r2SCAN with spin-orbit coupling predicts that triclinic Sr23CuW7ReO48 (P1, No. 1) has a linear-in-k spin-splitting parameter of the conduction band edge from r²SCAN of 0.03 eV Å, a Rashba contribution to the spin texture at the conduction band edge (r2SCAN) of 0.00 % and a valence-band-edge valley splitting calculated with r²SCAN of 0.000 meV.